According to PBE0-D3(BJ)//ωB97X-D3(BJ), gaseous MoCl4(OH)⁻ (triplet, anion of: tetrachloro(hydroxo)molybdenum) (remark: the singlet is spin-contaminated, so the true gap is probably about twice this) has an electronic energy of the singlet relative to the triplet of 0.37 eV.

According to PBE0-D3(BJ)//ωB97X-D3(BJ), gaseous MoH(CO)2⁻ (triplet, anion of: dicarbonylhydridomolybdenum) (remark: a ground state's spin is unsure) has an electronic energy of the singlet relative to the triplet of 0.06 eV.

At the PBE0-D3(BJ)//ωB97X-D3(BJ) level, gaseous V(NMe2)3 (name: tris(dimethylamido)vanadium) (remark: the singlet is spin-contaminated, so the true gap is probably about twice this) shows an electronic energy of the singlet relative to the triplet of 0.44 eV.

According to ωB97M-V//ωB97X-D3(BJ), gaseous TiI3⁻ (triplet, anion of: titanium triiodide) (remark: the singlet is spin-contaminated, so the true gap is probably about twice this) has an electronic energy of the singlet relative to the triplet of 0.36 eV.

According to PBE0-D3(BJ)//ωB97X-D3(BJ), gaseous Ru(NH2)2 (name: diamidoruthenium) (remark: the singlet is spin-contaminated, so the true gap is probably about twice this; a ground state's spin is unsure) has an electronic energy of the singlet relative to the triplet of 0.26 eV.

At the ωB97M-V//ωB97X-D3(BJ) level, gaseous Hf(MeCp)2 (name: bis(methylcyclopentadienyl)hafnium) (remark: the singlet is spin-contaminated, so the true gap is probably about twice this; a ground state's spin is unsure) shows an electronic energy of the singlet relative to the triplet of 0.02 eV.

At the r²SCAN-D4//ωB97X-D3(BJ) level, gaseous W(OMe)2 (name: dimethoxotungsten) (remark: the singlet is spin-contaminated, so the true gap is probably about twice this; a ground state's spin is unsure) shows an electronic energy of the singlet relative to the triplet of -0.12 eV.

According to ωB97M-V//ωB97X-D3(BJ), gaseous RhO⁻ (triplet, anion of: rhodium monoxide) (remark: the singlet is spin-contaminated, so the true gap is probably about twice this) has an electronic energy of the singlet relative to the triplet of 0.33 eV.